Computed values

Crystal  Space group  System  Theory  Work function φ [eV]
CuAu-type MgIn (101) surface  -  -  r2SCAN+rVV10  3.85
TiMoRe2 intermetallic  Fm-3m  (221) surface  r2SCAN+rVV10  4.33